Computed values

formula	symmetry	method	remark	conduction-band effective mass [m0]
Zr₂PtS₄Se₂	P3m1, #156	r²SCAN+D3(BJ)	-	0.71
HfSe2Br2	C2/m	BEEF-vdW	-	0.79
Cu₂SnSiS₄	I-42m, #121	PBEsol	-	0.84
CsK₄H₅	C2/m, #12	PBEsol	-	0.56
Mg₂CdZn₂Te₅	I-4m2, #119	HSEsol	-	0.14
Mg2Zn4SeS4Te	P3	r²SCAN	-	0.19
CsClF	I4/mmm, #139	TPSS	-	2.65
Bi₄S₄I₃Cl	P3m1, #156	r²SCAN+D3(BJ)	-	0.82
LiBSiS₄	I-4, #82	r²SCAN	-	0.48
AuBiF₄	I4₁/amd, #141	r²SCAN+D4	-	1.84
HgGa₂Se₂	R-3m, #166	PBEsol	doubtful: it relaxed to a cell whose proportions differ from the given one's by over 8%	0.11
Y2Si2O7	Fd-3m	r²SCAN+rVV10	-	1.30
H₂AlI₅	P1, #1	SG4	-	1.48
CaLaLiS₃	C2/m, #12	PBEsol	-	0.43
Na₂Li₂Cl₃Br	P4/mmm, #123	r²SCAN	-	0.41
Sc₂ZnGeO₆	R-3, #148	LDA	-	0.67
CuInZrSe₃	P2₁/m, #11	HSE06	-	0.80
KLiCdO₂	C2/m, #12	PBEsol	-	0.37
diphosphorus triselenide (P₂Se₃)	P-3m1, #164	r²SCAN-L	doubtful: the gap is so narrow that the bands may be inverted	0.10
K₃Na₂AgTe₃	Amm2, #38	HSE06	-	0.19
PbCdSTe	R3m, #160	HSE06	-	0.18
SrScPO	Pmc2₁, #26	PBEsol	doubtful	0.95
InGa6P7	Imm2	LDA	-	0.09
HgP₂	Pna2₁, #33	LDA	-	0.23
Hg₂SeS	C2/m, #12	TASK	-	0.35
BaBe₂P₂	I4/mmm, #139	SCAN	-	0.52
strontium carbonate (SrCO₃)	R3m, #160	LDA	-	0.85
Y₂S₂Se	Immm, #71	PBEsol	-	0.42
GaB₂P₃	P3m1, #156	HSE06	-	0.32
ScInN₂	Pmm2, #25	TASK	-	0.40
RbHCl₂	I4/mcm, #140	r²SCAN	-	0.43
Ga₄Si₃GeTe₄	Cm, #8	rVV10	doubtful: the gap is so narrow that the bands may be inverted	0.15